First-principles data

When AgCuZnGeTe₄ [I4̄] is calculated with r2SCAN+rVV10, the first moment of the normalized phonon density of states is 122 cm⁻¹, the Debye temperature θD from the average phonon frequency is 234 K, the maximum phonon gap is 19 cm⁻¹, the ZPVE is 22.7 meV atom⁻¹ and the constant-volume specific heat capacity at 298 K is 0.235 J/(g K). We ran DFT-r2SCAN on the calcium palladium iridium oxide CaPdIrO₆ [P3̄1c] and found that its rms atomic displacement of calcium per Cartesian direction at 0 K is 0.049 angstrom, its rms atomic displacement of palladium per Cartesian direction at 0 K is 0.031 angstrom, its rms atomic displacement of iridium per Cartesian direction at 0 K is 0.028 angstrom and its rms atomic displacement of oxygen per Cartesian direction at 0 K is 0.055 angstrom. When Ba₃Sc₂O₅F₂ [I4/mmm] (at 300 K) is calculated with DFT-r2SCAN, the intragranular κ_lat along the a axis (grain size 100 nm) is 3.6 W/mK, the intragranular κ_lat along the b axis (grain size 100 nm) is 3.6 W/mK and the grain-interior phonon thermal conductivity parallel to c at 100 nm grain size is 1.1 W/mK. When Al₂Se₃ (dialuminum triselenide) [Cc] is calculated with r2SCAN+rVV10 and r2SCAN, the elastic modulus c44 is 23.2 GPa, the elastic modulus c55 is 21.6 GPa, the elastic modulus c66 is 26.8 GPa, the elastic modulus c15 is 8.9 GPa, the elastic modulus c25 is -9.5 GPa and the elastic modulus c35 is -2.9 GPa. When the lutetium tungsten oxide Lu₆WO₁₂ [R3̄] is calculated with DFT-r2SCAN, the electron-phonon contribution to the band gap temperature coefficient at 300 K (fixed lattice) is -1.24 meV/K, the explicit (electron-phonon) part of the zero-point shift of Eg is -845 meV and the phonon-induced band gap shift at 300 K (fixed lattice, including zero-point motion) is -1079 meV. We ran HSE06 + spin-orbit coupling on p-type carriers in ZnH₂Se₂O₈ [P2₁/c] (remark: The holes are so heavy that they may hop rather than move in bands, which the calculation assumes) and found that its largest ratio of power factor to scattering time at 300 K is 10 ×10¹⁰ W/(m K² s), its largest ratio of power factor to scattering time at 600 K is 14 ×10¹⁰ W/(m K² s) and its largest ratio of power factor to scattering time at 900 K is 15 ×10¹⁰ W/(m K² s). When Er₂Mn₂O₇ pyrochlore is calculated with r2SCAN+U, the mean onsite force constant of the erbium atoms is 231 N/m, the mean onsite force constant of the manganese atoms is 423 N/m and the mean onsite force constant of the oxygen atoms is 225 N/m. We ran r2SCAN + spin-orbit coupling on p-type carriers in Sm(OH)₂Cl [Pnma] and found that its S (900 K, doping 1e+18 cm⁻³) is 762 uV/K, its S (900 K, doping 1e+19 cm⁻³) is 564 uV/K, its S (900 K, doping 1e+20 cm⁻³) is 367 uV/K and its S (900 K, doping 1e+21 cm⁻³) is 183 uV/K.